Computed values

ordered Ag<sub>2</sub>GeS<sub>2</sub>Te<sub>0.5</sub>Se<sub>0.5</sub> (Cm) by WC (remark: doubtful: it includes the strain energy of another functional's geometry) -> energy of mixing from Ag2GeS2Se and Ag2GeS2Te in the Cmc21 structure 2.938 meV/atom